DFT (LDA) gives ZrSnSe4 in #12 (under uniaxial strain of -1% in the [001] direction) an energy relative to the unstrained cell of 0.431 meV/atom and a uniaxial stress, positive in tension of -0.686 GPa.